Computed values

cubic Al2Ni in Fm-3m by r2SCAN -> calculated density 4.18 g/cm3, signed distance to the hull of all other phases (positive above) 90 meV per atom, cohesive energy Ec 4.39 eV atom⁻¹, electronic density of states at the Fermi level N(EF) 0.42 per eV per atom